Si2GeO6 in C2
functional: PBEsol
atomic volume: 13 Å3/atom

AgGaP2S6 in C2
functional: HSE06+D3
a: 6.041 angstrom
unit cell dimension b: 10.47 angstrom
c lattice constant: 6.892 angstrom
mass density: 3.434 g/cm³
mean nearest-neighbour (NN) spacing: 2.141 angstrom
lattice parameter β (conventional cell): 106.6 deg

HfZr2Pd in #123
functional: r2SCAN+rVV10
density of states within about 0.4 eV of the Fermi energy: 0.889 states/eV per atom

RbScTe2 in #166, (11-20)-oriented surface, film thickness 6.4 Å
functional: PBEsol
surface formation energy: 0.5 J/m^2

Ca3Zn in #62
functional: PBEsol
heat of formation: -0.1 eV per atom

MnSn2 (manganese distannide) in #140, Lu substituting for Sn, sublattice concentration 1/16
functional: PBEsol
density of states within about 0.4 eV of the Fermi energy: 0.655 states/eV per atom
spin polarization around the Fermi energy: -29.45 %
net spin magnetic moment per cell: 16.18 Bohr magnetons
maximum site-projected spin moment: 2.453 Bohr magnetons

LaIrSb in #189, (10-10)-oriented surface, film thickness 12.9 Å
functional: r2SCAN
surface formation energy: 0.9 J/m^2

CsCl-type RhIn, Mn substituting for Rh, sublattice concentration 1/16
functional: HSE06
substitution energy: 3.6 eV

Sc2CrH6 in Fm-3m, Mn substituting for Cr, 1 in 4
functional: HSE06
remark: doubtful: it includes the strain energy of another functional's geometry
substitution energy: 0.4 eV

CaYZn10 in #47, neutral missing Zn atom (site 2 of 5), 24 atoms per supercell
functional: r2SCAN
mean radial shift ⟨Δr⟩ of the defect's first neighbours (negative if inward): -0.020 angstrom
greatest distance moved by any host atom: 0.060 angstrom

Ba4AgIn in #123, (101)-oriented surface, film thickness 15.9 Å
functional: rev-vdW-DF2
remark: doubtful: it includes the strain energy of another functional's geometry
surface formation energy: 0.5 J/m^2

NiAu5In4 in #12, (110)-oriented surface, film thickness 11.8 Å
functional: MACE-MPA-0 (machine-learned potential)
surface formation energy: 0.6 J/m^2

PtSeTe in #164, neutral Se-on-Pt antisite defect (next to 3 Se and 3 Te), 36-atom host supercell, chemical potentials taken from the elemental phases
functional: r2SCAN+SOC
remark: doubtful: it includes the strain energy of another functional's geometry
E_form: 1.9 eV

YScAs in #129, (100)-oriented surface, film thickness 10.2 Å
functional: LDA
remark: doubtful: it includes the strain energy of another functional's geometry
surface formation energy: 1.5 J/m^2

TaO2F (tantalum dioxyfluoride) in #74, neutral missing F atom, 32 atoms per supercell
functional: MS-B86bl
remark: doubtful
net spin magnetic moment per cell: 0.321 Bohr magnetons
maximum site-projected spin moment: 0.067 Bohr magnetons

Ca2Cu2Ga in #71
functional: PBEsol
atomic volume: 20 Å3/atom

YAg2Si2 in #139, Sr substituting for Y, sublattice concentration 1/5
functional: vdW-DF2
remark: doubtful: it includes the strain energy of another functional's geometry
substitution energy: -0.2 eV

cotunnite hafnia, Mn substituting for Hf, sublattice concentration 1/8
functional: HISS
theoretical largest E_g near the Fermi energy: 3.893 eV
theoretical highest occupied to lowest unoccupied eigenvalue gap: 3.893 eV
net spin magnetic moment per cell: 3 Bohr magnetons
experiment: undoped HfO2 (phase not stated): band gap 5.68 eV

Ra2AsI in #166
functional: r2SCAN
atomic volume: 46 Å3/atom

Sc2CoGa in #225
functional: r2SCAN
remark: not the ground state
a: 6.533 angstrom

Tl2WBr6 in I4/m
functional: BEEF-vdW
remark: doubtful: it includes the strain energy of another functional's geometry
heat of formation: -0.8 eV per atom

orthorhombic perovskite scandium aluminate, Rh substituting for Sc, sublattice concentration 1/8
functional: r2SCAN
theoretical largest E_g near the Fermi energy: 2.303 eV
theoretical highest occupied to lowest unoccupied eigenvalue gap: 2.303 eV

Ca2AuGa in #123, (110)-oriented surface, film thickness 7.6 Å
functional: HISS+SOC
theoretical bandgap energy: 0.0 eV

NiNb2S4Se2 in #12
functional: HSE03
theoretical bandgap energy: 0.0 eV